Calculated properties

We ran r²SCAN on the Ba-Mg-Pt compound Ba₂MgPt₂ in Ibam and found that its resistivity times mean free path along worst axis is 82.1 ×10⁻¹⁶ Ω m².
When VCrPt2 in Cmmm is calculated with r²SCAN, the resistivity times mean free path along worst axis is 14.0 ×10⁻¹⁶ Ω m².
When Sm2Pd2In in P4/mbm is calculated with r²SCAN, the resistivity times mean free path along worst axis is 20.2 ×10⁻¹⁶ Ω m².
We ran r²SCAN on the Hf-Zr-Ir-In compound Hf₂ZrIr₂In₃ in Amm2 and found that its resistivity times mean free path along worst axis is 53.6 ×10⁻¹⁶ Ω m².
We ran r²SCAN on the Mg-Pd-Cu compound Mg₅Pd₄Cu in P4/mmm and found that its resistivity times mean free path along worst axis is 11.8 ×10⁻¹⁶ Ω m².
When the calcium lanthanum palladium silicide CaLaPdSi₃ in Fmmm is calculated with r²SCAN, the resistivity times mean free path along worst axis is 85.1 ×10⁻¹⁶ Ω m².
When the Ca-Ni-Cu compound Ca₃Ni₄Cu₂ in C2/m is calculated with r²SCAN, the resistivity times mean free path along worst axis is 26.1 ×10⁻¹⁶ Ω m².
We ran r²SCAN on the yttrium copper arsenide YCuAs₂ in P4/nmm and found that its resistivity times mean free path along worst axis is 311 ×10⁻¹⁶ Ω m².
When the Mg-Ag-Al compound Mg₆Ag₂Al in Immm is calculated with r²SCAN, the resistivity times mean free path along worst axis is 19.2 ×10⁻¹⁶ Ω m².
When Sr3Pa2PuP6 in C2/m is calculated with r2SCAN+rVV10, the resistivity times mean free path along worst axis is 59.9 ×10⁻¹⁶ Ω m² and the spin polarisation of current is 7 %.
We ran r2SCAN+rVV10 on the barium strontium lanthanum selenide BaSrLa₂Se₄ in P2/m and found that its resistivity times mean free path along worst axis is 23.9 ×10⁻¹⁶ Ω m².
We ran r²SCAN on the Sr-Pd-Pt compound Sr₃Pd₂Pt₇ in R-3m and found that its resistivity times mean free path along worst axis is 61.8 ×10⁻¹⁶ Ω m².
When the Ba-Pt-Ga compound BaPt₂Ga₂ in P2₁/c is calculated with r²SCAN, the resistivity times mean free path along worst axis is 51.7 ×10⁻¹⁶ Ω m².
We ran r²SCAN on the Sc-Ni-Ir compound Sc₃NiIr₂ in P4/mmm and found that its resistivity times mean free path along worst axis is 17.7 ×10⁻¹⁶ Ω m².
We ran r²SCAN on the Ca-Ga compound Ca₁₃Ga₁₄ in C2/m and found that its resistivity times mean free path along worst axis is 72.1 ×10⁻¹⁶ Ω m².
When the platinum nickel silicide Pt₂NiSi in Fmmm is calculated with r²SCAN, the resistivity times mean free path along worst axis is 36.5 ×10⁻¹⁶ Ω m².